Q: What does HSE06 give for HfAl2 [P6/mmm, #191] (fixed YAl2 cell)?
A: The theoretical band gap is 0.00 eV.

Q: What does r²SCAN+rVV10 give for Sr2MnZnO2S2 [Cm, #8]?
A: The theoretical band gap is 2.12 eV.